DFT results

* Ag$_{2}$In$_{2}$GaSn$_{3}$ (C222): HSEsol (remark: doubtful: it relaxed to a cell whose proportions differ from the given one's by over 8%) average DOS within approximately ±0.4 eV of the Fermi level 0.333 states/eV per atom, ΔE$_{mix}$ vs. C222 Ag$_{2}$In$_{3}$Sn$_{3}$ and C222 Ag$_{2}$Ga$_{3}$Sn$_{3}$ 5.086 meV atom⁻¹
* In6PSb5 (C2/m): DFT-PBEsol average DOS within approximately ±0.4 eV of the Fermi level 0.537 states/eV per atom
* K$_{2}$TaSnO$_{6}$ (Fm-3m): HSEsol average DOS within approximately ±0.4 eV of the Fermi level 0.408 states/eV per atom
* Ag6Zn6Sn (C2/m), neutral B interstitial, 26-atom cell: DFT-HSE06 average DOS within approximately ±0.4 eV of the Fermi level 0.212 states/eV per atom
* Zr$_{4}$InN (P2/m), neutral zirconium self-interstitial, cell size N$_{atoms}$ = 24: rev-vdW-DF2 (remark: doubtful: the average over energy may be far from the value at the Fermi level itself, and can even change the other way) average DOS within approximately ±0.4 eV of the Fermi level 0.768 states/eV per atom
* Ti$_{2}$B$_{3}$ (Cmcm), neutral boron self-interstitial, cell size N$_{atoms}$ = 50: DFT-r2SCAN average DOS within approximately ±0.4 eV of the Fermi level 0.288 states/eV per atom
* Pt$_{2}$CuAl$_{6}$ (Immm): EV93 average DOS within approximately ±0.4 eV of the Fermi level 0.395 states/eV per atom
* Ti$_{5}$Si$_{3}$N (P6$_{3}$/mcm): DFT-r2SCAN average DOS within approximately ±0.4 eV of the Fermi level 0.503 states/eV per atom
* A15 Mo$_{3}$Ge, arsenic replacing molybdenum, 1-in-24 replacement: DFT-PBEsol average DOS within approximately ±0.4 eV of the Fermi level 0.512 states/eV per atom
* Ca$_{3}$N (P6$_{3}$/mcm), carbon replacing nitrogen, 1-in-6 replacement: DFT (LDA) average DOS within approximately ±0.4 eV of the Fermi level 0.581 states/eV per atom
* Nb$_{2}$MoZn (P4/mmm): DFT-PBEsol average DOS within approximately ±0.4 eV of the Fermi level 0.577 states/eV per atom
* MoSi$_{7}$C$_{8}$ (I-4m2), bismuth replacing silicon (site 2 of 2), 1-in-14 replacement: DFT (LDA) average DOS within approximately ±0.4 eV of the Fermi level 0.301 states/eV per atom, net magnetic moment of the simulation cell (spin only) 0.006 μ_B, maximum local spin moment 0.024 μ_B
* gold (Im-3m): DFT (LDA) average DOS within approximately ±0.4 eV of the Fermi level 0.279 states/eV per atom
* Ba$_{5}$GaSi$_{2}$ (Fmmm), potassium replacing barium (13-fold site), 1-in-20 replacement: DFT-HSE06 average DOS within approximately ±0.4 eV of the Fermi level 0.725 states/eV per atom
* TiCu$_{2}$Ge (P4/mmm), silicon replacing germanium, with 25% silicon: HISS average DOS within approximately ±0.4 eV of the Fermi level 0.251 states/eV per atom
* Y$_{2}$SbTe (R-3m), neutral antisite tellurium on the antimony sublattice, cell size N$_{atoms}$ = 28: DFT-PBEsol average DOS within approximately ±0.4 eV of the Fermi level 0.404 states/eV per atom
* titanium ditelluride (P6$_{3}$mc), neutral hydrogen interstitial defect, cell size N$_{atoms}$ = 24: DFT (LDA) average DOS within approximately ±0.4 eV of the Fermi level 0.572 states/eV per atom
* TiNb$_{2}$ (I4/mmm), neutral antisite niobium on the titanium sublattice, cell size N$_{atoms}$ = 27: r2SCAN+SOC average DOS within approximately ±0.4 eV of the Fermi level 1.498 states/eV per atom
* BaV$_{2}$P$_{2}$ (I4/mmm), chromium replacing vanadium, 1-in-10 replacement: r2SCAN-L average DOS within approximately ±0.4 eV of the Fermi level 0.688 states/eV per atom
* VW$_{3}$N$_{4}$ (Pmm2): DFT (LDA) average DOS within approximately ±0.4 eV of the Fermi level 0.511 states/eV per atom
* VCo$_{9}$Al$_{2}$ (P4/mmm), neutral missing aluminum atom, cell size N$_{atoms}$ = 48: optPBE-vdW (remark: doubtful) average DOS within approximately ±0.4 eV of the Fermi level 1.371 states/eV per atom, spin polarization P close to the Fermi level -62.35 %, net magnetic moment of the simulation cell (spin only) 39.98 μ_B, maximum local spin moment 1.498 μ_B
* TiNb2Cu (P4mm), Mo substituting for Ti, 1 in 8: BEEF-vdW average DOS within approximately ±0.4 eV of the Fermi level 1.022 states/eV per atom
* Co$_{3}$PdNi$_{3}$ (R3): DFT-r2SCAN average DOS within approximately ±0.4 eV of the Fermi level 0.978 states/eV per atom, spin polarization P close to the Fermi level -73.78 %, maximum local spin moment 2.010 μ_B
* CuInHfO$_{4}$ (Pmc2$_{1}$): HSEsol average DOS within approximately ±0.4 eV of the Fermi level 0.117 states/eV per atom